Computed values

Crystal	Case	Functional	Remark	Result
gas-phase protolysis Ir(acac)(CO)2 + HCOOH → Ir(HCOO)(CO)2 + Hacac	Hacac: acetylacetone (enol), acac: acetylacetonate	PW6B95-D3(BJ)//ωB97X-D3(BJ)	the same calculation in ωB97M-V missed its lab check on activation energies; the saddle lies below the separated products; a lower saddle may exist	activation enthalpy at 298 K (from separated reactants, singlet path) 35.6 kJ/mol
gas-phase reaction SiI3OCH(CH2N(CH3)2)(CH3) → CH3N(CH3)CH2CHCH2 + SiI3OH	-	PBE0-D3(BJ)	the same calculation in ωB97M-V missed its lab check on main-group barriers	activation enthalpy at 298 K (one step) 212.6 kJ/mol; activation entropy at 298 K and 1 bar (one step) 14 J/(mol K)
gas-phase reaction Cd(NEtMe)2 → CdH(NEtMe) + MeN=CHMe	-	ωB97M-V//PBE0-D3(BJ)	not checked against measurements	activation enthalpy at 298 K (one step) 166.2 kJ/mol; Gibbs energy of activation at 298 K and 1 bar (one step) 169 kJ/mol; Gibbs energy of activation at 500 K and 1 bar (one step) 171 kJ/mol; Gibbs energy of activation at 700 K and 1 bar (one step) 171 kJ/mol
gas-phase reaction Zr(NMe2)4 → ZrH(NMe2)3 + MeN=CH2	-	r2SCAN-D4//PBE0-D3(BJ)	not checked against measurements; the saddle lies below the separated products	activation enthalpy at 298 K (one step) 167.8 kJ/mol
gas-phase ligand exchange Ru(C2H5)Cp(CO)2 + AlH(CH3)2 → RuHCp(CO)2 + Al(C2H5)(CH3)2	-	ωB97M-V//ωB97X-D3(BJ)	not checked against measurements	activation enthalpy at 298 K (from separated reactants, singlet path) 107.3 kJ/mol
the gas-phase reaction Si(CH3)3(NHSi(CH3)3) + SiCl(OSiH3)3 → SiCl(CH3)3 + Si(CH3)3(NHSi(OSiH3)3)	second reactant: a molecular model of a chloride; surface modeled: silica	r2SCAN-D4//ωB97X-D3(BJ)	not checked against measurements; part of the path wasn't followed, so the barrier may be higher	activation enthalpy at 298 K (from separated reactants, singlet path) 79.8 kJ/mol
gas-phase reaction PH2(OiPr) → PH2(OH) + propene	-	PBE0-D3(BJ)	not checked against measurements	activation enthalpy at 298 K (one step) 232.2 kJ/mol; activation entropy at 298 K and 1 bar (one step) 11 J/(mol K)
silyl-transfer reaction MoF5 + SiH4 → Mo(SiH3)F4 + HF in the gas phase	-	CCSD(T)//ωB97X-D3(BJ)	not checked against measurements; its basis overbinds saddles with such heavy atoms, so the barrier is probably too low	activation enthalpy at 298 K (from separated reactants, doublet path) 134.3 kJ/mol
gas-phase reaction HfCl4 + SiH3OH → Hf(OSiH3)Cl3 + HCl	second reactant: a molecular model of a lone silanol, in its smallest model; surface modeled: silica	PBE0-D3(BJ)//ωB97X-D3(BJ)	not checked against measurements	activation enthalpy at 298 K (from separated reactants, singlet path) -10.1 kJ/mol
gas-phase reaction In(OEt)3 + H2O → In(OH)(OEt)2 + EtOH	-	CCSD(T)//PBE0-D3(BJ)	not checked against measurements; the saddle lies below the separated products; the reactants first form a complex; the barrier from the reactants' complex may be much higher	activation enthalpy at 298 K (one step, from separated reactants) -50.7 kJ/mol
gas-phase silylation Cu(dmap)2 + SiH4 → Cu(SiH3)(dmap) + Hdmap	Hdmap: 1-dimethylamino-2-propanol, dmap: 1-dimethylamino-2-propoxide	PW6B95-D3(BJ)//ωB97X-D3(BJ)	not checked against measurements; the saddle lies below the separated products	activation enthalpy at 298 K (from separated reactants, doublet path) 86.3 kJ/mol
gas-phase ligand exchange Rh(acac)3 + AlH3 → RhH(acac)2 + AlH2(acac)	acac: acetylacetonate	PW6B95-D3(BJ)//ωB97X-D3(BJ)	not checked against measurements	activation enthalpy at 298 K (from separated reactants, singlet path) 27.1 kJ/mol
the gas-phase protolysis MoH2Cp2 + HCOOH → MoH2(HCOO)Cp + CpH	-	PW6B95-D3(BJ)//ωB97X-D3(BJ)	the same calculation in ωB97M-V missed its lab check on activation energies	activation enthalpy at 298 K (from separated reactants, triplet path) 207.8 kJ/mol
gas-phase reaction Al(dmap)I2 → Al(CH3N(CH2)CH2CH(CH3)O)I + HI	dmap: 1-dimethylamino-2-propoxide	PBE0-D3(BJ)	the same calculation in ωB97M-V missed its lab check on main-group barriers; the saddle lies below the separated products; a bond opens before this saddle, over an unknown barrier	activation enthalpy at 298 K (one step) 263.3 kJ/mol; activation entropy at 298 K and 1 bar (one step) -4 J/(mol K)
vapor-phase oxidative addition (OA) step PtCl2(CO) + N2H4 → Pt(NH2)2Cl2(CO)	-	r2SCAN-D4//ωB97X-D3(BJ)	the same calculation in ωB97M-V missed its lab check on activation energies; spin-contaminated	activation enthalpy at 298 K (from separated reactants, singlet path) 9.7 kJ/mol
ligand redistribution MoCl4(g) + Zn(C2H5)2(g) → Mo(C2H5)Cl3(g) + Zn(C2H5)Cl(g)	-	ωB97M-V//ωB97X-D3(BJ)	not checked against measurements; a lower saddle may exist	activation enthalpy at 298 K (from separated reactants, triplet path) -12.6 kJ/mol
gas-phase reaction As(vinyl)3 → AsH(vinyl)2 + C2H2	-	ωB97M(2)//PBE0-D3(BJ)	not checked against measurements	activation enthalpy at 298 K (one step) 345.6 kJ/mol
the gas-phase reaction Se(nPr)2 → SeH(nPr) + propene	-	ωB97M-V//PBE0-D3(BJ)	not checked against measurements	activation enthalpy at 298 K (one step) 287.9 kJ/mol; Gibbs energy of activation at 298 K and 1 bar (one step) 285 kJ/mol; Gibbs energy of activation at 500 K and 1 bar (one step) 282 kJ/mol; Gibbs energy of activation at 700 K and 1 bar (one step) 280 kJ/mol
protonolysis reaction SiH(CH3)3(g) + HCOOH(g) → Si(CH3)3(OCHO)(g) + H2(g)	-	r2SCAN-D4//ωB97X-D3(BJ)	the same calculation in ωB97M-V missed its lab check on activation energies	activation enthalpy at 298 K (from separated reactants, singlet path) 92.3 kJ/mol
protonolysis reaction BCl3(g) + CH3CH(CH3)OH(g) → BCl2OCH(CH3)2(g) + HCl(g)	-	CCSD(T)//ωB97X-D3(BJ)	the same calculation in ωB97M-V missed its lab check on activation energies	activation enthalpy at 298 K (from separated reactants, singlet path) 18.7 kJ/mol
the gas-phase reaction BiF3 + H2O → BiF2(OH) + HF	-	ωB97M(2)//PBE0-D3(BJ)	not checked against measurements; the saddle lies below the separated products; the barrier from the reactants' complex may be much higher	activation enthalpy at 298 K (one step, from separated reactants) 9.5 kJ/mol
MoCl4 + CH3Cl abstraction channel of the gas-phase MoCl5 + CH3 reaction	-	CCSD(T)//ωB97X-D3(BJ)	the same calculation in ωB97M-V missed its lab check on activation energies; its basis overbinds saddles with such heavy atoms, so the barrier is probably too low	activation enthalpy at 298 K (from separated reactants, triplet path) 2.2 kJ/mol
gas-phase reaction GeI4 + HF → GeFI3 + HI	-	ωB97M-V//PBE0-D3(BJ)	not checked against measurements; the barrier from the reactants' complex may be much higher	activation enthalpy at 298 K (one step, from separated reactants) 122.3 kJ/mol; Gibbs energy of activation at 298 K and 1 bar (one step, from separated reactants) 160 kJ/mol; Gibbs energy of activation at 500 K and 1 bar (one step, from separated reactants) 187 kJ/mol; Gibbs energy of activation at 700 K and 1 bar (one step, from separated reactants) 213 kJ/mol
gas-phase reaction BCl2(NHEt) → BCl2(NH2) + C2H4	-	r2SCAN-D4//PBE0-D3(BJ)	not checked against measurements	activation enthalpy at 298 K (one step) 321.7 kJ/mol